DFT results

formula; symmetry; theory; Vzz at the Ag nucleus [×10²¹ V/m²]; EFG asymmetry parameter η at the Ag site
Ag2Ge3Br8; C2/m; r²SCAN+rVV10; 0.88; 0.23